r²SCAN+rVV10 run on an uncharged 180° domain wall in an SnS-type monolayer of GeS, at +2% strain along the armchair axis with the other axis held, started between two rows, two walls per 10 cells (remark: not checked against measurements; the wall may be at a saddle, and functionals differ widely) finished: domain-wall energy per unit length (negative when stripes are favoured) = 172.58 meV/Å, width of the domain wall from the steepest gradient between rows = 2.0 Å, maximum polar displacement between domain walls normalized to the single-domain value = 1.04